Computed values

Sn2ZnCuBa [#119]; DFT (r2SCAN); ΔHf -0.40 eV per atom
La3BiS6 [R-3]; r²SCAN+rVV10; ΔHf -1.95 eV per atom
VMo8 [I4/mmm]; DFT (r2SCAN); ΔHf -0.05 eV per atom
C20H22Cl2CuN2O2 [#2]; r²SCAN+rVV10; ΔHf -0.14 eV per atom
RhEuRa2O6 [#225]; DFT (r2SCAN); ΔHf -2.31 eV per atom
Ag5MgEu [#119]; DFT (r2SCAN); ΔHf -0.21 eV per atom
ZnRuFeV [#216]; DFT (r2SCAN); ΔHf -0.11 eV per atom
MgY5 [#12]; DFT (r2SCAN); ΔHf 0.03 eV per atom
double perovskite ScCa2SbO6; DFT (r2SCAN); ΔHf -2.97 eV per atom
InCuNiMg [#216]; DFT (r2SCAN); ΔHf -0.14 eV per atom
Ga2CoSc2 [#12]; DFT (r2SCAN); ΔHf -0.53 eV per atom
La4Mg3Ir2 [P2/m]; DFT (r2SCAN); ΔHf -0.47 eV per atom
In2MgCa [#123]; DFT (r2SCAN); ΔHf -0.39 eV per atom
NiNb2As [#11]; DFT (r2SCAN); ΔHf -0.54 eV per atom
Sr2Zn3GaGe4 [P-4m2]; DFT (r2SCAN); ΔHf -0.40 eV per atom
Sc2S3 [C2/c]; DFT (r2SCAN); ΔHf -2.17 eV per atom; vs measured: Sc2S3 (Fddd): formation enthalpy -1171.5 kJ/mol (298 K)